Calculated properties

CoIn (P6/mmm) was studied in HSE06, where its calculated band gap equals 0.00 eV. The (11-20) facet of ordered In₀.₄Ga₀.₆As₀.₂Sb₀.₈ (R3m) (slab thickness = 4.4 Å) was studied in HSE06, where its calculated band gap equals 1.67 eV. The (110) facet of MgCu₂SiS₂Se₂ (Fmm2) (slab thickness = 11.0 Å) was studied in N12-SX, where its calculated band gap equals 2.19 eV. Within HSE06, the (100) facet of ordered In₀.₈Al₀.₂N (I-4m2) (slab thickness = 3.4 Å) (remark: doubtful: the cells may differ in a second way, such as a distortion that only some of them made, so their differences needn't come from the stated change) is found to have a calculated band gap of 1.93 eV. Within HSE06, the (100) surface of Cu2GeSeTe2 (Imm2) (6.4 Å film) (remark: doubtful) is found to have a calculated band gap of 0.21 eV. PdAu4Ag4 (I4/mmm) was studied in HSEsol, where its calculated band gap equals 0.00 eV. Within HSE06, the (010) facet of ScZr₂Au₆ (C2/m) (slab thickness = 7.7 Å) is found to have a calculated band gap of 0.00 eV. Within vdW-DF-cx, the (010) facet of Pt₅Pd₄ (Immm) (slab thickness = 16.5 Å) is found to have a calculated band gap of 0.00 eV.